Crystal; Symmetry; Case; Functional; Remark; Result
RhPb; P6/mmm; r2SCAN structure; PBEsol + Boltzmann transport with a constant mean free path; "the same calculation in r2SCAN missed its lab check; so anisotropic that a polycrystal's value can lie far from the mean"; effective carrier density derived from the magnitude of the averaged Hall coefficient at 295 K 0.821 ×10²² cm⁻³
amorphous In-Zn-O with In:Zn = 1:2; -; "In atom (bonded to 6 O; 3.65 Å from the defect) at interstitial H (charge -1; as H on metal; nearest metals In at 1.9 Å, In at 1.9 Å, In at 3.1 Å, Zn at 3.1 Å and Zn at 3.2 Å)"; r²SCAN; "not checked against measurements; a learned potential made the glass; usually not the lowest form at this charge; without the cell's charged background, about 0.2 eV higher per unit of positive charge; with the core hole its sign may differ"; "In 1s XPS binding energy shift (initial-state approximation) referenced to the mean of all In sites in the defect-free film -0.22 eV; initial-state In 1s core-level binding energy shift relative to the same atom in the defect-free structure -0.38 eV"
barium- and fluorine-doped TiO2 anatase (1 Ba in place of titanium and 2 F in place of oxygen in 16 formula units); -; lowest arrangement found, stress-free, space group P-4m2, the ideal anatase cell's axes a ≤ b, single domain at 0 K and fixed strain; r²SCAN+rVV10 with PBEsol's Born charges and ε∞; this method missed its lab check; "isotropic average of the static dielectric tensor 41.5; total (electronic + ionic) dielectric constant along a 49.1; static dielectric constant along b 49.1; static dielectric tensor component ε_cc 26.2"
Ru(0001) surface with a 1/4 ML p(2×2) oxygen adlayer in hcp hollow sites; -; C atom (bonded to O and 2 C) of intact adsorbed hexafluoroacetylacetone (enol), coverage 0.99 per nm²; r²SCAN on r²SCAN+rVV10 geometries; -; "Bader charge on C in the ground state 0.58 e; Bader charge on C in the core-hole state, including the charge of the hole -0.50 e; Bader electrons gained by the adsorbate upon core-hole creation (overestimates the charge transfer) 0.80"
LiNbO3; R3c; LiNbO3-type structure, in shear on (11-20) along [1-100], other stresses relaxed; r²SCAN; -; "strain along the plane normal under 1.4% shear 0.0 %; strain along the plane normal under 3.5% shear 0.1 %; strain along the plane normal under 7% shear 0.5 %; strain along the plane normal under 10.5% shear 1.1 %; strain along the plane normal under 14% shear 1.9 %; strain along the plane normal under 15.8% shear 2.3 %"
ZnO:Lu (P63mc, [Lu] = 2.6×10²¹ cm⁻³, 6.25% of Zn sites); -; periodic array of neutral dopants, at the undoped r2SCAN lattice, no spin-orbit coupling; TASK on r²SCAN geometries; not checked against measurements; "rigid-band Fermi level above the CBM of the pristine host at the same electron density 1.711 eV; DOS at the Fermi level in the rigid-band approximation (undoped host, same electron density) 3.2e+21 per eV per cm³"
clean Si(001)-(2×1) with one subsurface P atom just below the reaction site; -; reaction Si2H6(g) → Si2H5* + H* (dissociative adsorption) at the two atoms of one dimer (bare Si and bare Si), 2.36 nm² cell; transition-state theory on r²SCAN+rVV10; this method missed its lab check on barriers; "log10(rate/s⁻¹) per free site from the gas at 1 Torr, 400 °C 3.0; log10(rate/s⁻¹) per free site from the gas at 1 Torr, 600 °C 2.9; log10(rate/s⁻¹) per free site from the gas at 1 Torr, 800 °C 2.8; log10(rate/s⁻¹) per free site from the gas at 1 Torr, 1000 °C 2.8; log10 of the surface reaction rate constant in s⁻¹, starting from the adsorbed state, at 400 °C 9.7; log10 of the surface reaction rate constant in s⁻¹, starting from the adsorbed state, at 600 °C 10.4"
Fe–Bi pair (neutral atoms, isolated); -; lowest electronic state found, relative to the separate atoms; scalar-relativistic PBE0; not checked against measurements; "energy relative to the separated atoms at R = 0.35 Å 7725.0 eV; energy relative to the separated atoms at R = 0.4 Å 5286.4 eV; energy relative to the separated atoms at R = 0.45 Å 3745.9 eV; energy relative to the separated atoms at R = 0.5 Å 2713.6 eV; energy relative to the separated atoms at R = 0.6 Å 1457.5 eV; energy relative to the separated atoms at R = 0.7 Å 818.8 eV"